{"compound": "(101) surface of α-cristobalite SiO2 with 4.9 Q³ silanols/nm²", "system": "band of the C-C stretch of CH bonded to two C and Hf (mixed with the rock of CH3 bonded to N; skeletal bend at Hf bonded to five C, two N and O; the lower in wavenumber of 2 such; one mode per cell) at the reacting site before the step O-Hf(C5H5)(NMe2)2* → O-HfH(C5H5)(NMe2)* + MeN=CH2 (earlier: HfCp(NMe2)3 binds at O-H and loses NMe2 as HNMe2), 1.6 nm² cell", "method": "PBEsol", "remark": "not checked against measurements", "infrared intensity (per cell, field normal to the surface) [km/mol]": 0.5}
{"compound": "otherwise H-terminated Si(001)-2×1", "system": "band of the symmetric Ge-H stretch of GeH3 bonded to Ge (2 modes per cell) at the reacting site after the step Ge2H6(g) → GeH3* + GeH3* (at the two atoms of one dimer (bare Ge and bare Ge)), 2.4 nm² cell", "method": "r2SCAN+rVV10", "remark": "not checked against measurements; this method's intensities are noisy on Si and Ge, and weak ones by twofold or more; the product may have lower forms", "infrared intensity (per cell, field normal to the surface) [km/mol]": 56}
{"compound": "hydroxylated monoclinic HfO2(-111), with 2.3 terminal OH and 2.3 bridging OH per nm²", "system": "band of the bend of OH bonded to two Hf (the 3rd highest in wavenumber of 4 such; one mode per cell) at the reacting site after the step O-H* + SiMe3(NMe2) → O-SiMe3* + HNMe2, 1.3 nm² cell", "method": "rev-vdW-DF2", "remark": "not checked against measurements; the product may have lower forms", "infrared intensity (per cell, field normal to the surface) [km/mol]": 2.3}
{"compound": "bare (0001) surface of β-Si3N4", "system": "band of the C-H stretch of CH2 bonded to C and N (the 3rd highest in wavenumber of 3 such; one mode per cell) at the reacting site after the step Hf(NEtMe)4 → Hf(NEtMe)3* + NEtMe*, 1.5 nm² cell", "method": "rev-vdW-DF2", "remark": "not checked against measurements; the product may have lower forms", "infrared intensity (per cell, field normal to the surface) [km/mol]": 6.8}